{"compound": "GePb5C2", "space_group": "P3m1", "method": "TM", "density of states within about 0.2 eV of the Fermi level [states/eV per atom]": 0.333}
{"compound": "half-Heusler TiPtGe", "space_group": "F-43m", "system": "-1.6% biaxial strain parallel to (001)", "method": "r2SCAN", "remark": "without LO-TO splitting", "highest zone-center phonon frequency [cm⁻¹]": 258}